crystal, space group, theory, remark, result
U2CoPtSn intermetallic, "Pmc2_1, #26", SevenNet-0 (machine-learned potential), doubtful: it relaxed to a cell whose proportions differ from the given one's by over 8%, G_Hill 29.39 GPa; VRH Young's modulus 81.83 GPa; largest normal-mode wavenumber at the simulation cell's Brillouin-zone center 223.5 cm-1; mixing energy relative to U2Co2Sn and U2Pt2Sn in the P4/mbm structure -2.514 meV atom⁻¹; Hill-averaged Poisson ratio 0.392; longitudinal sound velocity vl (polycrystalline) 3.388 km/s
ilmenite-type ZnGeO3, -, SevenNet-0 (machine-learned potential), -, G_Hill 35.93 GPa; VRH Young's modulus 100.4 GPa; elastic modulus C11 313.1 GPa; elastic modulus C12 152.5 GPa; elastic modulus C13 87.53 GPa; elastic modulus C33 224.2 GPa
BaNiO2 (barium nickel oxide), "P3_121, #152", PET-OMat-S+D3(BJ) (machine-learned potential), -, G_Hill 17.57 GPa; VRH Young's modulus 49.27 GPa; elastic modulus C11 99.64 GPa; elastic modulus C12 85.94 GPa; elastic modulus C13 66.15 GPa; elastic modulus C33 121.8 GPa
EuZnAl3 intermetallic, "F222, #22", PET-OMat-S (machine-learned potential), -, G_Hill 35.23 GPa; VRH Young's modulus 88.07 GPa; Hill-averaged Poisson ratio 0.250; longitudinal sound velocity vl (polycrystalline) 4.705 km/s; isotropic aggregate VS 2.717 km/s; Debye temperature derived from elastic moduli 326.8 K
HgAl2Se2, C2/m, DFT (r2SCAN), -, G_Hill 10.25 GPa; VRH Young's modulus 26.19 GPa; Hill-averaged Poisson ratio 0.277; longitudinal sound velocity vl (polycrystalline) 2.609 km/s; isotropic aggregate VS 1.449 km/s; Debye temperature derived from elastic moduli 158.1 K
HfZr5Ru4 intermetallic, "P4/mmm, #123", PET-OMAD-S (machine-learned potential), -, G_Hill 64.89 GPa; VRH Young's modulus 170.0 GPa; elastic modulus C11 282.3 GPa; elastic modulus C12 91.04 GPa; elastic modulus C13 94.05 GPa; elastic modulus C33 224.3 GPa
Ti4Co5Ir3 intermetallic, "Pm, #6", MACE-MPA-0 (machine-learned potential), doubtful: it relaxed to a cell whose proportions differ from the given one's by over 8%, G_Hill 64.82 GPa; VRH Young's modulus 175.9 GPa; largest normal-mode wavenumber at the simulation cell's Brillouin-zone center 259.9 cm-1; mixing energy relative to TiIr2 and TiCo2 in the Pnma structure -0.395 meV atom⁻¹; Hill-averaged Poisson ratio 0.357; longitudinal sound velocity vl (polycrystalline) 5.113 km/s
MgTaIrZn, F-43m, DFT-PBEsol, -, G_Hill 62.76 GPa; VRH Young's modulus 168.5 GPa; elastic modulus C11 214.0 GPa; elastic modulus C12 159.9 GPa; elastic modulus C44 109.0 GPa; Hill-averaged Poisson ratio 0.342
CaMnRhP2 (calcium manganese rhodium phosphide), "I-4m2, #119", PET-OMat-S (machine-learned potential), -, G_Hill 69.59 GPa; VRH Young's modulus 164.2 GPa; elastic modulus C11 227.3 GPa; elastic modulus C12 71.93 GPa; elastic modulus C13 44.18 GPa; elastic modulus C33 87.47 GPa
Sc4CN, "C2/m, #12", MACE-MPA-0 (machine-learned potential), -, G_Hill 60.72 GPa; VRH Young's modulus 150.2 GPa; Hill-averaged Poisson ratio 0.237; longitudinal sound velocity vl (polycrystalline) 7.183 km/s; isotropic aggregate VS 4.219 km/s; Debye temperature derived from elastic moduli 544.7 K
FeCoPd2Mn2Ni2, "P2/m, #10", PET-OMat-S (machine-learned potential), -, G_Hill 58.22 GPa; VRH Young's modulus 134.4 GPa; largest normal-mode wavenumber at the simulation cell's Brillouin-zone center 286.1 cm-1; mixing energy relative to CoPdMnNi and FePdMnNi in the R-3m structure -4.733 meV atom⁻¹; Hill-averaged Poisson ratio 0.154; longitudinal sound velocity vl (polycrystalline) 3.950 km/s
V16AlIn intermetallic, "C2/m, #12", PET-MAD-S 1.6 (machine-learned potential), -, G_Hill 41.82 GPa; VRH Young's modulus 114.6 GPa; largest normal-mode wavenumber at the simulation cell's Brillouin-zone center 316.5 cm-1; mixing energy relative to V8Al and V8In in the I4/mmm structure 1.361 meV atom⁻¹; Hill-averaged Poisson ratio 0.370; longitudinal sound velocity vl (polycrystalline) 5.678 km/s